Simulation summary

| crystal | space group | method | V/N [Å^3/atom] |
|---|---|---|---|
| VMoO2 | R-3m, No. 166 | DFT (r2SCAN) | 11 |